clean Pt(111), ordered monolayer of the thiol C12H23F3S (R-SH → RS* + ½ H2, R = 12,12,12-trifluorododecyl), Γ = 3.75 molecules nm⁻², 1/cell by rev-vdW-DF2 (remark: this kind of calculation missed its lab check; such changes were mostly too negative) -> WF shift vs. uncoated substrate -1.02 eV
interstitial-type O defect near the boundary of non-crystalline HfO2 on non-crystalline In3GaZn2O8, 0.5 Å deep in amorphous In3GaZn2O8 measured from interface 2, 0 state with 1 Hf, 1 O and 2 Zn neighbours, -2 state with 2 Hf and 1 Zn neighbours by TASK (remark: one site in one model; includes a wider rearrangement of the stack; the defect moves or rebonds away from this site; the same calculation in HSE06 missed its lab check) -> effective Hubbard correlation energy U of the defect at charge -1 -0.82 eV
amorphous In-Ga mixed oxide with a molar In-to-Ga ratio of 1:5, O atom (bonded to 3 Ga; 3.31 Å from the defect) at an O vacancy (charge +2; the missing O was bonded to 3 Ga; nearest metals Ga at 2.2 Å, Ga at 2.6 Å, Ga at 2.9 Å, Ga at 3.1 Å and Ga at 3.1 Å) by DFT-r2SCAN (remark: not checked against measurements; a learned potential made the glass; without the cell's charged background, about 0.2 eV higher per unit of positive charge; with the core hole its sign may differ) -> initial-state chemical shift of the O 1s binding energy from its mean in the defect-free film 0.96 eV, initial-state contribution to the O 1s binding energy shift, referenced to the same atom with no defect present 0.03 eV
amorphous In-Ga-Zn oxide (In:Ga:Zn = 1:1:2), O atom (bonded to 2 Ga and 1 Zn; to 1 In, 1 Ga and 2 Zn without the defect; 1.93 Å from the defect) at an O vacancy (charge +2; the missing O was bonded to 1 In and 2 Ga; nearest metals Ga at 1.8 Å, In at 2.4 Å, Ga at 2.7 Å, Ga at 3.2 Å and In at 3.6 Å) by DFT-r2SCAN (remark: such values missed their lab check; a learned potential made the glass) -> ¹⁷O QCC (C_Q) 5.91 MHz, EFG asymmetry parameter η 0.88
MoSSe (Se-Mo-S upward) sliding atop MoSSe (S-Mo-Se upward) from AbA BcB to AbA CaC stacking, out-of-plane pressure of 8 GPa, stacking labeled bottom to top, anions in uppercase by optB86b-vdW (remark: not checked against measurements; sensitive to the choice of valence shells) -> E_barrier for interlayer sliding 61.91 meV per unit cell, sliding energy barrier per unit area 6.872 meV/Å², peak interlayer shear stress τ_max 1848 MPa
the gas-phase ligand exchange BBr3 + Al(CH3)2Cl → BBr2Cl + Al(CH3)2Br by CCSD(T)//ωB97X-D3(BJ) (remark: not checked against measurements) -> Δ_rH(298 K) -8.0 kJ/mol
HCl* dissociation into Cl* and H* on F-precovered, Si-terminated tetragonal WSi2(112) (12.1 F/nm²), slab area 1.24 × 10⁻¹⁴ cm² per cell by optB88-vdW//rev-vdW-DF2 (remark: the same calculation in rev-vdW-DF2 missed its lab check on clean surfaces' barriers; the layer has a lower arrangement that the search missed; the surface itself rearranges; the layer rearranges into a higher form than its reference, and a lower one may exist; the search may have missed a lower arrangement of the layer; may include a further rebuilding of the surface; the saddle is mainly another motion than the bond's breaking) -> E_a,app (from the gas-phase reactant) 0.47 eV, change in transition-state energy from the clean surface, with both energies relative to the gas 0.53 eV
zinc-blende BP in F-43m, Cr on B's site, charge -1, no free-carrier scattering, 1e20 defects/cm³ by HSE06 (partly with r2SCAN force constants) + T-matrix and Boltzmann transport (remark: the same calculation in r2SCAN missed its lab check on dopants that give free carriers; from a small supercell, whose images affect the defect strongly) -> κ_L (300 K, boundary MFP 20 nm) 26.2 W m-1 K-1, κ_L (300 K, boundary MFP 100 nm) 55.7 W m-1 K-1, κ_L (300 K, boundary MFP 1000 nm) 95.8 W m-1 K-1
Zn-substituted CaTiO3 perovskite (1 Zn replacing Ti, 1 O vacancy, 8-f.u. cell), minimum-energy configuration among those sampled, fully optimized, P1 symmetry, a ≤ b ≤ c in pseudocubic notation by r2SCAN+rVV10 (remark: not checked against measurements; the cell is polar, so this may be a frozen ferroelectric's response; includes local shifts around the defects) -> polarization P from ionic displacements and formal charges 7.4 μC/cm2
N5Ta4 in I4/m, no. 87, F interstitial, F2 partial pressure of 1 bar, provided no compound precipitates by DFT-r2SCAN (remark: not checked against measurements) -> log₁₀ solubility of F (F/host atomic ratio) at 100 °C -4.7, log₁₀ solubility of F (F/host atomic ratio) at 400 °C -4.6, log₁₀ solubility of F (F/host atomic ratio) at 800 °C -4.5
GaInO4Zn in R3m, no. 160, Si at the O position, ordered supercell, O site with 1 Zn + 3 In neighbours, charge state +4, Si relaxed off-site (interstitial–vacancy-like) by DFT-PBEsol (remark: its small supercell probably lowers the symmetry) -> shortest Si–O distance among the neighbors of Si and of its initial site 1.64 angstrom, distance r(Si–O) for the 2nd to 3rd nearest of the O atoms adjacent to Si or to its site before relaxation 1.65 angstrom, d(Si–O) for the 4th closest O atom among the neighbours of Si and of its initial site 1.70 angstrom, shortest Si–In distance among the neighbors of Si and of its initial site 2.73 angstrom, Si–In distance for the 2nd nearest In atom among the neighbors of Si and of its initial site 3.57 angstrom, 3rd shortest Si–In distance, counting neighbors of Si and of its unrelaxed position 3.60 angstrom
decomposition of CHCCHCC* to CCCHCC* + H* over Al/Co-terminated CoAl(110) in the presence of preadsorbed atomic iodine (3.3 atoms/nm²), slab area 0.91 × 10⁻¹⁴ cm² per cell by optB88-vdW//rev-vdW-DF2 (remark: not checked against measurements) -> reaction energy with each species adsorbed separately 0.18 eV
amorphous indium gallium zinc oxide with an atomic ratio of In:Ga:Zn = 1:3:6, O atom (neighbours Zn at 2.06 Å (which has 4 O), Zn at 2.08 Å (5 O), In at 2.11 Å (5 O), In at 2.14 Å (4 O); 2.78 Å from the defect) at an O vacancy holding one H (charge 0; as H on metal; the missing O was bonded to 3 In and 1 Zn; nearest metals Zn at 2.3 Å, In at 2.3 Å, In at 2.3 Å, In at 2.6 Å and In at 3.0 Å) by LAK on r2SCAN geometries (remark: not checked against measurements; a learned potential made the glass; it may ionize in a larger cell; this form is never the stable one in HSE06) -> contact hyperfine parameter for O-17 -62.7 MHz, smallest-magnitude principal component of the oxygen-17 hyperfine interaction -54.2 MHz, ¹⁷O hyperfine coupling A_yy (intermediate-magnitude principal value) -54.4 MHz, ¹⁷O hyperfine coupling A_zz (largest-magnitude principal value) -79.4 MHz
gas-phase proton-transfer reaction SiBr4 + PH3 → PH2SiBr3 + HBr by transition-state theory with Eckart tunneling on PBE0-D3(BJ)//ωB97X-D3(BJ) (remark: the same calculation in ωB97M-V missed its lab check on rates) -> log10 rate constant (cm3 molecule-1 s-1, 100 °C, high-P limit) -30.6, log10 rate constant (cm3 molecule-1 s-1, 200 °C, high-P limit) -27.0, log10 rate constant (cm3 molecule-1 s-1, 300 °C, high-P limit) -24.5, log10 rate constant (cm3 molecule-1 s-1, 400 °C, high-P limit) -22.8
Nb(110) surface carrying 13.0 adsorbed bromine atoms per nm², with no termination before adsorption, periodic surface cell, 0.92 nm² in area by r2SCAN+rVV10 (remark: a rebuilt layer, which a real surface needn't reach) -> no. of broken back bonds (whole cell) 6
H interstitial in 3:1:2 (In:Si:Zn) amorphous In-Si-Zn oxide, 145-atom supercell, sample 4 by HSE06 (relaxed in HSE06) (remark: a learned potential made the glass; the activation energy is too high, to judge by measurements on In-Ga-Zn oxides) -> long-range migration barrier from the lowest-energy site, charge state +1 1.16 eV